Calculated properties

crystal & symmetry & case & theory & remark & result \\
\hline
L12 Ni3Ge & Pm-3m & (111) surface, 10.2 Å film & r2SCAN & - & calculated VBM–CBM gap 0.00 eV \\
scheelite-type barium tungstate & - & germanium incorporated on the tungsten sublattice, 25% Ge-doped & PBEsol & - & total magnetic moment per cell 2 μ_B; largest local magnetic moment (spin contribution) 0.423 μ_B \\
orthorhombic Ta12RhAuSb2 (tantalum rhodium gold antimonide) & Pmm2 & - & r2SCAN & - & average nearest-neighbor distance around Au (CN = 12) 2.919 angstrom \\
A15 Nb3Ir & - & silver incorporated on the iridium sublattice, substituted fraction x = 1/8 & mBEEF & - & near-Fermi-level density of states (DOS, window half-width ≈ 0.4 eV) 0.782 states/eV per atom \\
orthorhombic Sc3InO2 (scandium indium oxide) & Pmmn & neutral indium-on-scandium antisite (12-fold site), calculated in a cell of 24 atoms & HISS+SOC & - & near-Fermi-level density of states (DOS, window half-width ≈ 0.4 eV) 0.183 states/eV per atom \\
silver tetrachloroaurate & - & nanosheet & HSE06 & - & conduction band minimum below the vacuum level 5.42 eV \\
tetragonal Ti5WCo4 intermetallic & P4/mmm & (101) slab, 11.8 Å thick & HSE06 & - & calculated VBM–CBM gap 0.00 eV \\
iron diboride & - & (10-10)-oriented film, thickness of about 10 Å, with substitution of the outermost Fe by Co & PBEsol+DMFT & - & highest long-lived on-site d-electron moment in the paramagnetic (PM) phase 0.419 μ_B; maximum equal-time d-shell moment 1.699 μ_B; ratio of the quasiparticle effective mass to the band mass 1.469 \\
V12As3P & Fm-3 & - & mBEEF & doubtful: it includes the strain energy of another functional's geometry & formation energy referenced to the Pm-3n phases of V3P and V3As 0.184 meV/atom \\
Ba3Sc2O7 & I4/mmm & neutral Ba vacancy (9-fold site), 60-atom cell & PBEsol & doubtful: a missing or small moment may come from starting with too little spin, or none & near-Fermi-level density of states (DOS, window half-width ≈ 0.4 eV) 0.994 states/eV per atom \\
Ti3InS6 & P-3m1 & O substituting for S (site 1 of 3), 1 in 24 & rVV10 & - & substitutional energy -2.01 eV \\
monoclinic Li3Ag3Au5 intermetallic & Cm & - & PBEsol & - & near-Fermi-level density of states (DOS, window half-width ≈ 0.4 eV) 0.258 states/eV per atom; formation energy referenced to the C2/m phases of Li3Au8 and Li3Ag8 -31.80 meV/atom \\
monoclinic LaYTa2O8 (lanthanum yttrium tantalum oxide) & C2 & - & HSE06 & - & calculated VBM–CBM gap 5.62 eV \\
monoclinic La2Fe2Al2C (lanthanum iron aluminum carbide) & C2/m & (010) slab, 8.4 Å thick & r2SCAN & - & average distance from each atom to its closest neighbor 2.180 angstrom; film thickness measured between the outermost atomic centers 6.351 angstrom; minimum nearest-neighbour distance 1.730 angstrom \\
tetragonal BaFeRhAs2 (barium iron rhodium arsenide) & I-4m2 & - & PBEsol & - & formation energy per atom -0.72 eV atom⁻¹ \\
NaIn2GaF6 & Fm-3m & neutral Ga-on-Na antisite, 40-atom cell, from the pure elements & r2SCAN & - & ΔEf 3.81 eV \\
tetragonal Na2TlPS4 & I-42m & neutral phosphorus-on-sodium antisite, relative to the pure elements, supercell of 32 atoms & LDA & doubtful: it includes the strain energy of another functional's geometry & ΔEf 4.01 eV \\
karrooite (MgTi2O5) & Cmcm & Sb substituting for Ti, 1 in 12 & r2SCAN & - & total magnetic moment per cell 1 μ_B; largest local magnetic moment (spin contribution) 0.161 μ_B \\
tetragonal Sr2Pt4Zn3In intermetallic & P-4m2 & - & HSE06 & - & near-Fermi-level density of states (DOS, window half-width ≈ 0.4 eV) 0.281 states/eV per atom \\
Ga2AlAs3 & C2221 & Si substituting for Ga (site 1 of 2), 1 in 8 & r2SCAN+SOC & doubtful & substitutional energy 1.72 eV \\
monoclinic Ba2BiNbO6 (barium bismuth niobium oxide) & C2/m & (010) slab, 9.0 Å thick & PBEsol & - & conduction band minimum below the vacuum level 3.56 eV \\
orthorhombic CsPS3 & Immm & - & MS2 & - & formation energy per atom -0.80 eV atom⁻¹ \\
hexagonal Zr3PtCu2Al3 intermetallic & P-62m & - & MACE-MPA-0 (machine-learned potential) & - & atomic volume 17.3 Å3/atom \\
cubic plutonium monobismuthide(110) & Fm-3m & 8.9 Å thick & LDA & not the ground state & magnetic moment per atom 2.57 μB/atom \\